Computed values

Task: estimate the r²SCAN+rVV10 result for a Cl atom (in Cl2HSi; bonded to Si, and to Ga of the surface) of reacted SiHCl3 (split into Cl2HSi (on Ga and O) and Cl (on Ga)) on clean β-Ga$_2$O$_3$(010) slab (surface coverage 0.73 nm⁻²) (remark: the surface is metastable, as it has a lower form; other products may be lower).
Answer: bond length Cl-Si 2.11 Å, bond length Cl-Ga (to the surface) 2.60 Å and height above the adsorbate-free surface's top heavy atom 1.9 Å

Task: estimate the r²SCAN+rVV10 result for a Cl atom (in CH3Cl2Si; bonded to Si, and to Ti of the surface; one of 2 alike) of reacted SiMeCl3 (split into CH3Cl2Si (on Ti) and Cl (on Ti)) on pristine TiN (100) facet (surface coverage 0.86 nm⁻²) (remark: other products may be lower).
Answer: bond length Cl-Si 2.23 Å, bond length Cl-Ti (to the surface) 2.66 Å and height above the adsorbate-free surface's top heavy atom 2.6 Å

Task: estimate the r²SCAN+rVV10 result for a Cl atom (in C2H6ClO3Si; bonded to Si) of the adsorbed product of the step O-SiMe2Cl* + O3 → O-SiMeCl(OOOMe)* (earlier: SiMe2Cl2 binds at O-H and loses Cl as HCl) on α-cristobalite SiO2(101) with 4.9 single silanols per nm² (coverage 0.61 per nm²) (remark: the product may have lower forms).
Answer: bond length Cl-Si 2.04 Å and height above the adsorbate-free surface's top heavy atom 1.5 Å

Task: estimate the r²SCAN+rVV10 result for a Cl atom (in ClH2Si; bonded to Si, and to Ti of the surface) of reacted SiH2Cl2 (split into ClH2Si (on O and Ti) and Cl (on Ti)) on bare (101) surface of anatase TiO$_2$ (surface coverage 0.86 nm⁻²) (remark: other products may be lower).
Answer: bond length Cl-Si 2.14 Å, bond length Cl-Ti (to the surface) 2.76 Å and height above the adsorbate-free surface's top heavy atom 1.7 Å

Task: estimate the r²SCAN+rVV10 result for a Cl atom (bonded to Si, and to Ta of the surface; one of 3 alike) of intact adsorbed SiCl4 on bare cubic TaN(100), distorted (coverage 0.65 per nm²) (remark: the thin slab distorts; the surface is metastable, as it has a lower form; partly dissociated, with a bond stretched by over 18%; at best metastable, as a reacted form is lower).
Answer: bond length Cl-Si 2.40 Å, bond length Cl-Ta (to the surface) 2.53 Å and height above the adsorbate-free surface's top heavy atom 1.9 Å

Task: estimate the r²SCAN+rVV10 result for a Cl atom (in Cl3Si; bonded to Si; one of 2 alike) of reacted SiCl4 (split into Cl3Si (on Cu and O) and Cl (on Cu)) on pristine Cu$_2$O (111) facet (surface coverage 0.81 nm⁻²) (remark: another termination may be more stable; the surface is metastable, as it has a lower form; includes a rearrangement of the slab; other products may be lower).
Answer: bond length Cl-Si 2.01 Å and height above the adsorbate-free surface's top heavy atom 2.1 Å

Task: estimate the r²SCAN+rVV10 result for a Cl atom (bonded to Si; accepting 2 H bonds from O; one of 2 alike) of intact adsorbed SiH2Cl2 on AlN(0001) with OH (θ = 3/4) and H$_2$O (θ = 1/4) coadsorbed on separate top-layer Al atoms (surface coverage 1.00 nm⁻²) (remark: the slab has an unscreened polarization field; the surface is metastable, as it has a lower form; at best metastable, as a reacted form is lower; a bond of the surface opens).
Answer: bond length Cl-Si 2.28 Å, shortest hydrogen-bond length from H to its acceptor (accepted from O) 2.13 Å and height above the adsorbate-free surface's top heavy atom 2.4 Å

Task: estimate the r2SCAN result for the (As$_{\mathrm{Si}}$–Cl$_{\mathrm{C}}$) defect complex in 4H-silicon carbide (-1 charge state in 4H, slightly distorted from Cs to C1 symmetry).
Answer: bond length Cl-Si (the shortest at the defect) 2.129 Å and net spin moment 1 μB